Relaxed structures from a DFT study of Rh(CH2CHCH2)3 adsorbed on Rh(111) precovered with 1.9 CH2CHCH2 per nm²

They can include metastable forms and reference structures, such as a clean host or a free molecule. Learned potentials proposed many of the starting structures, and made any amorphous part.

A slab (C18H30Rh101), relaxed in rev-vdW-DF2 with the first 50 atoms held:
149
Lattice="13.4753 0 0 -6.7377 11.67 0 0 0 27.5" pbc="T T F"
Rh 0 1.556 6
Rh 2.695 1.556 6
Rh 5.39 1.556 6
Rh 8.085 1.556 6
Rh 10.78 1.556 6
Rh -1.347 3.89 6
Rh 1.348 3.89 6
Rh 4.043 3.89 6
Rh 6.738 3.89 6
Rh 9.433 3.89 6
Rh -2.695 6.224 6
Rh 0 6.224 6
Rh 2.695 6.224 6
Rh 5.39 6.224 6
Rh 8.085 6.224 6
Rh -4.043 8.558 6
Rh -1.347 8.558 6
Rh 1.348 8.558 6
Rh 4.043 8.558 6
Rh 6.738 8.558 6
Rh -5.39 10.892 6
Rh -2.695 10.892 6
Rh 0 10.892 6
Rh 2.695 10.892 6
Rh 5.39 10.892 6
Rh 1.348 0.778 8.2
Rh 4.043 0.778 8.2
Rh 6.738 0.778 8.2
Rh 9.433 0.778 8.2
Rh 12.128 0.778 8.2
Rh 0 3.112 8.2
Rh 2.695 3.112 8.2
Rh 5.39 3.112 8.2
Rh 8.085 3.112 8.2
Rh 10.78 3.112 8.2
Rh -1.347 5.446 8.2
Rh 1.348 5.446 8.2
Rh 4.043 5.446 8.2
Rh 6.738 5.446 8.2
Rh 9.433 5.446 8.2
Rh -2.695 7.78 8.2
Rh 0 7.78 8.2
Rh 2.695 7.78 8.2
Rh 5.39 7.78 8.2
Rh 8.085 7.78 8.2
Rh -4.043 10.114 8.2
Rh -1.347 10.114 8.2
Rh 1.348 10.114 8.2
Rh 4.043 10.114 8.2
Rh 6.738 10.114 8.2
Rh 6.735 2.334 10.344
Rh -2.688 9.336 10.341
Rh 5.388 9.328 10.348
Rh 0.001 0.005 10.373
Rh 2.692 0.006 10.373
Rh -1.339 2.333 10.363
Rh 1.342 2.344 10.372
Rh 4.035 2.348 10.392
Rh 9.436 2.342 10.37
Rh -2.699 4.673 10.38
Rh 0.007 4.668 10.363
Rh 2.696 4.659 10.395
Rh 5.381 4.67 10.38
Rh 8.09 4.663 10.354
Rh -4.035 6.992 10.359
Rh -1.361 6.991 10.383
Rh 1.351 7.006 10.38
Rh 4.043 6.987 10.361
Rh 6.734 6.997 10.395
Rh 0.004 9.337 10.383
Rh 2.687 9.328 10.361
Rh 8.08 9.335 10.36
Rh -1.33 11.664 10.382
Rh 1.34 11.666 10.369
Rh 4.041 11.662 10.374
Rh 2.72 1.543 12.519
Rh 5.403 1.551 12.513
Rh 8.082 1.57 12.516
Rh 10.759 1.553 12.509
Rh -1.352 3.895 12.492
Rh 6.765 3.875 12.496
Rh 0.002 6.23 12.514
Rh 2.674 6.239 12.516
Rh 8.08 6.239 12.505
Rh -4.037 8.568 12.5
Rh -1.376 8.559 12.508
Rh 4.041 8.551 12.507
Rh 6.731 8.561 12.544
Rh -2.709 10.884 12.515
Rh 2.708 10.907 12.511
Rh 0.002 1.564 12.64
Rh 1.321 3.906 12.64
Rh 9.441 3.875 12.645
Rh 5.413 6.229 12.631
Rh 1.336 8.549 12.642
Rh -5.39 10.859 12.572
Rh 5.377 10.861 12.558
Rh 4.075 3.89 12.733
Rh -2.696 6.233 12.73
Rh -0.009 10.896 12.729
H 12.955 0.295 13.99
H 1.999 1.583 14.646
C 0.999 2.053 14.598
C 0.97 3.508 14.701
C 9.664 4.203 14.715
C 4.237 4.952 14.746
C 9.853 5.648 14.724
C 5.326 5.917 14.707
C 1.073 8.854 14.712
H -4.248 9.406 14.695
C 0.883 10.299 14.733
C -0.14 1.215 14.806
C 4.42 3.543 14.817
C -2.37 6.315 14.837
H 4.049 9.534 14.794
C -0.376 10.952 14.837
H 8.95 6.256 14.88
H 1.781 10.911 14.9
H 5.433 3.167 15.006
H 0 3.914 15.024
H 3.24 5.36 14.957
H 6.299 5.529 15.044
H 0.2 8.271 15.039
H 10.531 3.622 15.064
H -1.486 5.731 15.116
H 5.086 6.894 15.143
H -1.258 10.354 15.094
H 6.331 0.318 15.187
H 12.44 1.709 15.207
H 3.63 2.919 15.241
H 8.722 3.856 15.16
H 1.801 3.968 15.245
H -2.361 7.351 15.188
H 2.003 8.501 15.177
Rh 6.775 10.732 15.241
H 7.436 7.891 15.472
C -4.814 9.66 15.608
C 4.741 9.696 15.627
H -3.964 11.634 15.666
H 11.009 0.126 15.767
C 7.625 8.809 16.034
C -4.684 10.962 16.141
H 5.04 8.808 16.184
C 4.845 10.971 16.203
H 7.303 8.805 17.079
H -4.893 11.159 17.195
C 5.86 11.221 17.167
H 12.744 0.57 17.53
H 6.15 10.433 17.865

A slab (C18H30Rh101), relaxed in rev-vdW-DF2 with the first 50 atoms held:
149
Lattice="13.4753 0 0 -6.7377 11.67 0 0 0 27.5" pbc="T T F"
Rh 0 1.556 6
Rh 2.695 1.556 6
Rh 5.39 1.556 6
Rh 8.085 1.556 6
Rh 10.78 1.556 6
Rh -1.347 3.89 6
Rh 1.348 3.89 6
Rh 4.043 3.89 6
Rh 6.738 3.89 6
Rh 9.433 3.89 6
Rh -2.695 6.224 6
Rh 0 6.224 6
Rh 2.695 6.224 6
Rh 5.39 6.224 6
Rh 8.085 6.224 6
Rh -4.043 8.558 6
Rh -1.347 8.558 6
Rh 1.348 8.558 6
Rh 4.043 8.558 6
Rh 6.738 8.558 6
Rh -5.39 10.892 6
Rh -2.695 10.892 6
Rh 0 10.892 6
Rh 2.695 10.892 6
Rh 5.39 10.892 6
Rh 1.348 0.778 8.2
Rh 4.043 0.778 8.2
Rh 6.738 0.778 8.2
Rh 9.433 0.778 8.2
Rh 12.128 0.778 8.2
Rh 0 3.112 8.2
Rh 2.695 3.112 8.2
Rh 5.39 3.112 8.2
Rh 8.085 3.112 8.2
Rh 10.78 3.112 8.2
Rh -1.347 5.446 8.2
Rh 1.348 5.446 8.2
Rh 4.043 5.446 8.2
Rh 6.738 5.446 8.2
Rh 9.433 5.446 8.2
Rh -2.695 7.78 8.2
Rh 0 7.78 8.2
Rh 2.695 7.78 8.2
Rh 5.39 7.78 8.2
Rh 8.085 7.78 8.2
Rh -4.043 10.114 8.2
Rh -1.347 10.114 8.2
Rh 1.348 10.114 8.2
Rh 4.043 10.114 8.2
Rh 6.738 10.114 8.2
Rh 2.698 4.668 10.347
Rh -0.001 9.332 10.345
Rh 5.387 9.335 10.349
Rh 0.005 -0.001 10.359
Rh 2.707 0.006 10.37
Rh 5.386 0.002 10.369
Rh 10.77 0.002 10.383
Rh 1.353 2.329 10.366
Rh 4.04 2.331 10.366
Rh 6.739 2.346 10.402
Rh 9.438 2.33 10.361
Rh 12.119 2.336 10.38
Rh -2.697 4.672 10.36
Rh -0.003 4.67 10.372
Rh 5.399 4.664 10.384
Rh 8.079 4.658 10.366
Rh -1.345 6.99 10.381
Rh 1.334 6.996 10.389
Rh 4.048 6.996 10.377
Rh 6.735 6.995 10.366
Rh 9.434 6.99 10.378
Rh -5.388 9.339 10.364
Rh -2.695 9.338 10.361
Rh 2.691 9.349 10.393
Rh 1.352 11.668 10.369
Rh 5.379 1.547 12.521
Rh -0.008 1.554 12.507
Rh 8.068 1.554 12.514
Rh -1.349 3.863 12.514
Rh 1.358 3.889 12.512
Rh 4.015 3.876 12.515
Rh 9.441 3.882 12.509
Rh 2.696 6.215 12.517
Rh 8.109 6.226 12.516
Rh -4.048 8.54 12.503
Rh 4.054 8.549 12.521
Rh -1.341 8.576 12.507
Rh 1.341 8.56 12.523
Rh 6.731 8.556 12.52
Rh -0.011 10.876 12.515
Rh 5.408 10.874 12.509
Rh 2.682 1.562 12.643
Rh 10.793 1.55 12.644
Rh -2.696 6.231 12.645
Rh 5.371 6.223 12.638
Rh -5.391 10.886 12.552
Rh -2.69 10.874 12.618
Rh 6.739 3.878 12.72
Rh 0.009 6.22 12.728
Rh 2.693 10.876 12.726
H -5.237 11.009 14.517
C 9.457 0.308 14.725
C 10.586 1.23 14.717
C 2.458 1.297 14.727
C 6.706 5.062 14.716
C -0.946 5.702 14.728
C 5.543 5.933 14.719
C -2.305 6.229 14.714
C -3.036 10.768 14.72
C 6.666 3.644 14.839
H 7.684 5.553 14.849
C 0.229 6.495 14.839
C 2.821 10.563 14.838
H 8.46 0.75 14.876
H -0.841 4.617 14.884
C -4.294 11.506 14.919
H 1.526 1.797 15.02
H -3.072 9.694 14.957
H 11.533 0.81 15.085
H 10.373 2.221 15.141
H 5.72 3.176 15.136
H 4.613 5.468 15.075
H 5.713 6.932 15.139
H -2.397 7.265 15.075
H 0.122 7.552 15.104
H 7.956 8.806 15.078
H 3.789 10.125 15.105
H 3.335 1.796 15.168
H 7.563 3.128 15.192
H -3.059 5.561 15.154
H 1.154 6.025 15.184
H 1.951 10 15.185
H -2.157 11.255 15.17
H 6.35 10.619 15.56
C 7.738 9.059 16.129
C 6.854 10.14 16.407
H -4.16 7.789 16.914
Rh -4.586 10.684 16.907
H 4.109 0.955 17.228
C 8.531 8.508 17.158
H 1.78 1.85 17.291
H 6.322 10.198 17.362
C 3.362 0.479 17.87
C 2.022 0.955 17.864
H 8.151 8.462 18.183
H -2.1 10.461 18.382
C -3.087 10.912 18.493
H 1.371 0.761 18.722
H -3.643 10.612 19.386
